Calculated properties

We ran r2SCAN meta-GGA on LaGaOSe2 in Pca21 (at 300 K) and found that its lattice thermal conductivity is 3.9 W/(m K), its isotopically pure lattice thermal conductivity is 4.0 W/(m K), its lattice thermal conductivity in 100 nm grains is 2.7 W/(m K), its lattice thermal diffusivity is 2.3 mm²/s, its isochoric heat capacity is 1.73 MJ/(m³ K) and its heat capacity weighted anharmonic linewidth percent of frequency is 1.6.
We ran r2SCAN meta-GGA on BiPtScO6 in P4_2nm, #102 (300 K) and found that its lattice thermal conductivity is 13 W/(m K), its isotopically pure lattice thermal conductivity is 13 W/(m K), its lattice thermal conductivity in 100 nm grains is 7.1 W/(m K), its lattice thermal diffusivity is 5.2 mm²/s, its isochoric heat capacity is 2.57 MJ/(m³ K) and its heat capacity weighted anharmonic linewidth percent of frequency is 1.2.
We ran r2SCAN+rVV10 on ordered Sn2Se0.5S2.5 in C2/m, #12 (300 K) (remark: metallic, and in good metals electrons carry most of the heat; the lattice part leaves out scattering by electrons, so may be too high) and found that its lattice thermal conductivity is 1.3 W/(m K), its isotopically pure lattice thermal conductivity is 1.3 W/(m K), its lattice thermal conductivity in 100 nm grains is 1.1 W/(m K), its lattice thermal diffusivity is 0.85 mm²/s, its isochoric heat capacity is 1.52 MJ/(m³ K) and its heat capacity weighted anharmonic linewidth percent of frequency is 5.0.
We ran r2SCAN meta-GGA on La2O2Te in P6_3/mmc, #194 (600 K) and found that its lattice thermal conductivity is 3.5 W/(m K), its isotopically pure lattice thermal conductivity is 3.5 W/(m K), its lattice thermal conductivity in 100 nm grains is 2.7 W/(m K), its lattice thermal diffusivity is 2.0 mm²/s, its isochoric heat capacity is 1.78 MJ/(m³ K) and its heat capacity weighted anharmonic linewidth percent of frequency is 5.1.